| formula | functional | Voigt–Reuss–Hill shear modulus [GPa] | aggregate Young's modulus Y (VRH) [GPa] | ν_VRH | Vickers hardness HV from an empirical formula [GPa] | aggregate compressional wave velocity VP [km s⁻¹] | isotropic aggregate VS [km s⁻¹] | measured |
|---|---|---|---|---|---|---|---|---|
| open-framework Si (Si24) | PET-MAD-S 1.6 (machine-learned potential) | 48.93 | 121.5 | 0.241 | 7.388 | 8.189 | 4.783 | Si (Fd-3m): shear modulus 64 GPa (300 K), Young's modulus 160 GPa (298 K), longitudinal speed of sound 9 km/s (anisotropic), transverse speed of sound 5.34 km/s; Si (cubic, Fd-3m): Poisson's ratio 0.28, Knoop hardness 1150 kgf/mm² (298 K) |